Simulation summary

r2SCAN meta-GGA predicts that Ba2LaAcO4Cl2 in Amm2, orthorhombic has an optical absorption threshold at 10 per micron of 5.147 eV, an optical reflectivity at a wavelength of 589 nm of 10.62 %, a refractive index n (λ = 589 nm) of 1.967, an optical extinction coefficient at a wavelength of 589 nm of 0.000, a refractive index n (λ = 193 nm) of 2.490 and an optical extinction coefficient at a wavelength of 193 nm of 0.787.
MGGAC predicts that CsCaSbCl6 in P312 (-0.5% biaxial strain in the (0001) plane) has an optical absorption threshold at 10 per micron of 4.193 eV, an optical reflectivity at a wavelength of 589 nm of 7.715 %, a refractive index n (λ = 589 nm) of 1.769, an optical extinction coefficient at a wavelength of 589 nm of 0.000, a refractive index n (λ = 193 nm) of 2.116 and an optical extinction coefficient at a wavelength of 193 nm of 0.644.